{"compound": "Bi3AlTa12O36", "space_group": "Cm, monoclinic", "method": "HSEsol", "magnetization M [μB/atom]": 0.00}
{"compound": "HfZrO4 (HZO)", "space_group": "P21/c, monoclinic", "system": "(11-1) face", "method": "r²SCAN", "valence band maximum below the vacuum level [eV]": 7.18}